Tl(SO$_4$)F (space group #15) / r2SCAN+rVV10 / shear modulus 14 GPa / Young's modulus 36 GPa
NaSr$_2$YOs$_4$Si$_4$ (space group #123) / r2SCAN meta-GGA / shear modulus 37 GPa / Young's modulus 87 GPa
Hf2Hg2N (space group P-3m1) / r2SCAN meta-GGA / shear modulus 65 GPa / Young's modulus 167 GPa
ZrGaAlGe (space group #119) / r2SCAN meta-GGA / shear modulus 60 GPa / Young's modulus 152 GPa